Simulation summary

At the DFT (LDA) level, PtRhIn2 intermetallic [P4/mmm, #123] shows a formation energy of -0.41 eV/atom.